| Crystal | Symmetry | System | Theory | Remark | Result |
|---|---|---|---|---|---|
| Sr2YAuO6 | Fm-3m, no. 225 | on the lattice of Ba2YAuO6 | DD-r2SCANH | - | calculated band gap 3.83 eV |
| Ta6O | C2/m | -1.2% biaxial strain in the (001) plane | r²SCAN | without LO-TO splitting | highest zone-center phonon frequency 650 cm-1 |
| CsMgBr3 | P63/mmc | - | PBEsol | - | bulk modulus 15 GPa |
| CuV2O6 | P-1 | - | PBEsol+DMFT | - | largest lasting moment of a d shell in the paramagnet 0.803 μB; largest instantaneous moment of a d shell 0.933 μB |
| Sn3Si7 | I-4m2 | +3% uniaxial strain along [110] | PBEsol | - | calculated band gap 0.00 eV |
| CuYGe | P63mc | - | PBEsol | - | lowest optical phonon at the zone centre (negative if imaginary) 89.10 cm⁻¹ |
| KLaO2 | P6_3/mmc, no. 194 | - | optPBE-vdW | without LO-TO splitting | highest zone-center phonon frequency 430 cm-1 |
| Mg2Cd2Sn2Se5S | Cm, no. 8 | - | r²SCAN | - | hole mass (harmonic mean over directions) 0.460 m_e; energy of mixing from MgCdSnS3 and MgCdSnSe3 in the P3m1 structure 2.212 meV/atom |
| MgHfSe3 | R-3, no. 148 | - | PBEsol | - | lowest optical phonon at the zone centre (negative if imaginary) 61.47 cm⁻¹; mean electronic relative permittivity 9.842; long-wavelength refractive index (mean over directions) 3.137; birefringence (extraordinary less ordinary index) -0.118 |
| InGa3SbAs3 | Amm2 | at 0.5 GPa | TASK | - | calculated smallest direct gap 0.869 eV |
| MgSnN2 | I-42d | - | HSE06 | - | volume 13.9 Å³/atom |
| B4N3P | Pm | - | r2SCAN0 | - | volume 7.2 Å³/atom |
| Y2AgSn | Amm2, no. 38 | - | r²SCAN | - | density of states within about 0.2 eV of the Fermi level 0.619 states/eV per atom; mean Fermi velocity 3.092 10⁵ m/s; Drude plasma energy (mean over directions) 2.604 eV; resistivity times mean free path, ρλ (mean over directions) 29.91 10⁻¹⁶ Ω m² |
| Be2Cd3STe4 | Imm2, no. 44 | at 8 GPa | TASK | - | calculated smallest direct gap 2.385 eV |
| Al3NP2 | P3m1, no. 156 | at 5 GPa | HSE06 | - | volume 16.1 Å³/atom |
| Sc3AsS2 | C2/m, no. 12 | - | PBEsol | - | volume 18.0 Å³/atom |
| cobalt metastannate (CoSnO3) | R-3, no. 148 | - | r²SCAN | - | calculated band gap 0.73 eV |
| SrAlSiP3 | P21 | - | HSE06 | - | calculated band gap 2.40 eV |
| Sr2LiO2Br | R-3m, no. 166 | - | PBEsol | - | lowest optical phonon at the zone centre (negative if imaginary) 52.15 cm⁻¹; mean electronic relative permittivity 3.357; long-wavelength refractive index (mean over directions) 1.832; birefringence (extraordinary less ordinary index) -0.111 |
| AlInSi2O7 | C2, no. 5 | - | HSE06 | - | formation energy -2.65 eV/atom |
| FeGa2Se4 | P-42m | - | r²SCAN | not the ground state | volume 24.2 Å³/atom |
| Cs2LiAlCl6 | Fm-3m | +1.5% biaxial strain in the (111) plane | HSE06 | - | calculated band gap 5.28 eV |
| PbGe8Si3 | P3m1, no. 156 | +2.25% shear strain between [1-100] and [11-20] | SOGGA | - | lowest optical phonon at the zone centre (negative if imaginary) 23.64 cm⁻¹ |
| LiMn3S4F2 | P-3m1, no. 164 | -2% uniaxial strain along [11-20] | HSE06 | - | calculated band gap 0.00 eV |
| In5P4Sb | I-4m2 | - | PET-OMat-S (machine-learned potential) | - | volume 28.3 Å³/atom |
| ordered Ga0.5Al0.5P | P3m1, no. 156 | +2% uniaxial strain along [11-20] | PBEsol on HSE06 bands + SOC | doubtful | hole mobility at 300 K (along the stress) 140.0 cm²/(V s) |
| Mn4Al4SiGe3 | I4mm, no. 107 | - | LDA | - | density of states within about 0.4 eV of the Fermi level 0.621 states/eV per atom; spin polarisation near the Fermi level -35.71 %; largest spin moment on one atom 1.865 μB |
| Al2TaNbO8 | Imm2 | - | r²SCAN | - | volume 10.3 Å³/atom |
| BaCdAl | I4/mmm, no. 139 | on the lattice of BaMgAl | HSE06 | - | lowest optical phonon at the zone centre (negative if imaginary) 63.16 cm⁻¹ |
| CaEu3Sn8 | P-3m1, no. 164 | - | PBEsol | - | volume 29.4 Å³/atom |
| In2Al4P3Sb3 | P3m1, no. 156 | - | PBEsol | - | bulk modulus 58 GPa |
| Rb4HClBr2 | P2/m, no. 10 | -1% uniaxial strain along [001] | HSE06 | without LO-TO splitting | highest zone-center phonon frequency 449 cm-1 |